{"compound": "LiFe4N4", "space_group": "P-43m, No. 215", "method": "DFT-r2SCAN", "shear modulus [GPa]": 70, "Young's modulus [GPa]": 182}
{"compound": "W3CrPt8", "space_group": "Fmmm, No. 69", "method": "DFT-r2SCAN", "shear modulus [GPa]": 135, "Young's modulus [GPa]": 351}
{"compound": "Sr3MnAsF5", "space_group": "P6_3mc, No. 186", "method": "r2SCAN+U", "shear modulus [GPa]": 33, "Young's modulus [GPa]": 85}
{"compound": "NH4CuF3", "space_group": "Pna21", "method": "DFT-r2SCAN", "shear modulus [GPa]": 26, "Young's modulus [GPa]": 68}
{"compound": "perovskite strontium ferrate(IV)", "method": "DFT-r2SCAN", "shear modulus [GPa]": 105, "Young's modulus [GPa]": 256}
{"compound": "MgBe2S3", "space_group": "Cc, No. 9", "method": "DFT-r2SCAN", "shear modulus [GPa]": 43, "Young's modulus [GPa]": 110}
{"compound": "ScSbO4", "space_group": "I4_1md, No. 109", "method": "DFT-r2SCAN", "shear modulus [GPa]": 95.2, "Young's modulus [GPa]": 245}
{"compound": "BaNi4O8", "space_group": "R-3m", "method": "r2SCAN+U", "shear modulus [GPa]": 46, "Young's modulus [GPa]": 119}
{"compound": "ZrFe2Si2", "space_group": "I4/mmm", "method": "DFT-r2SCAN", "shear modulus [GPa]": 82, "Young's modulus [GPa]": 210}
{"compound": "NbNiSi", "space_group": "P-62m, No. 189", "method": "DFT-r2SCAN", "shear modulus [GPa]": 120, "Young's modulus [GPa]": 303}
{"compound": "Nb4AlC2", "space_group": "Cmcm", "method": "DFT-r2SCAN", "shear modulus [GPa]": 114, "Young's modulus [GPa]": 291}
{"compound": "Cs2TlNiBr3Cl3", "space_group": "I4/mmm, No. 139", "method": "DFT-r2SCAN", "shear modulus [GPa]": 12, "Young's modulus [GPa]": 31}
{"compound": "NaFeGa4O8", "space_group": "Pm, No. 6", "method": "r2SCAN+U", "shear modulus [GPa]": 73, "Young's modulus [GPa]": 192}
{"compound": "ZrMoBC", "space_group": "Cmcm, No. 63", "method": "DFT-r2SCAN", "shear modulus [GPa]": 183, "Young's modulus [GPa]": 446}
{"compound": "Sr2NiPd6", "space_group": "R-3m, No. 166", "method": "DFT-r2SCAN", "shear modulus [GPa]": 26, "Young's modulus [GPa]": 73}
{"compound": "Nb2V10Au3Hg", "space_group": "Fmm2, No. 42", "method": "DFT-r2SCAN", "shear modulus [GPa]": 76, "Young's modulus [GPa]": 195}
{"compound": "CoPdBe", "space_group": "I4mm, No. 107", "method": "DFT-r2SCAN", "shear modulus [GPa]": 89, "Young's modulus [GPa]": 228}
{"compound": "LaCo2Cu3", "space_group": "P6/mmm, No. 191", "method": "DFT-r2SCAN", "shear modulus [GPa]": 45, "Young's modulus [GPa]": 118}
{"compound": "Ca4MgCdNiS7", "space_group": "R3m, No. 160", "method": "DFT-r2SCAN", "shear modulus [GPa]": 42, "Young's modulus [GPa]": 104}
{"compound": "ZrTiVMn3", "space_group": "P4mm", "method": "DFT-r2SCAN", "shear modulus [GPa]": 51, "Young's modulus [GPa]": 125}
{"compound": "Mg3MnCoNi", "space_group": "F-43m", "method": "DFT-r2SCAN", "shear modulus [GPa]": 46, "Young's modulus [GPa]": 113}
{"compound": "Na2NiH6", "space_group": "Fm-3m, No. 225", "method": "DFT-r2SCAN", "shear modulus [GPa]": 19, "Young's modulus [GPa]": 47}
{"compound": "Mn2FeSn", "space_group": "P4/mmm, No. 123", "method": "DFT-r2SCAN", "shear modulus [GPa]": 52, "Young's modulus [GPa]": 132}
{"compound": "scandium borate (ScBO3)", "space_group": "Cmcm, No. 63", "method": "DFT-r2SCAN", "shear modulus [GPa]": 64, "Young's modulus [GPa]": 169}
{"compound": "Cs4AgI3", "space_group": "Im-3m, No. 229", "method": "DFT-r2SCAN", "shear modulus [GPa]": 7, "Young's modulus [GPa]": 18}
{"compound": "Ti2Co3RhIn2", "space_group": "P4/nmm, No. 129", "method": "DFT-r2SCAN", "shear modulus [GPa]": 84, "Young's modulus [GPa]": 214}
{"compound": "Cs3CoFe3O8", "space_group": "P1, No. 1", "method": "r2SCAN+U", "shear modulus [GPa]": 22, "Young's modulus [GPa]": 58}
{"compound": "Cs2CuF6", "space_group": "I4/mmm, No. 139", "method": "DFT-r2SCAN", "shear modulus [GPa]": 7, "Young's modulus [GPa]": 18}
{"compound": "TiV5GaSb", "space_group": "Pmm2, No. 25", "method": "DFT-r2SCAN", "shear modulus [GPa]": 59, "Young's modulus [GPa]": 151}
{"compound": "Hf12Re3Ir49", "space_group": "I4/mmm, No. 139", "method": "DFT-r2SCAN", "shear modulus [GPa]": 195, "Young's modulus [GPa]": 486}
{"compound": "Co7Ge", "space_group": "C2/m", "method": "DFT-r2SCAN", "shear modulus [GPa]": 83, "Young's modulus [GPa]": 216}
{"compound": "CsAgBr2", "space_group": "Cmcm, No. 63", "method": "DFT-r2SCAN", "shear modulus [GPa]": 7, "Young's modulus [GPa]": 19}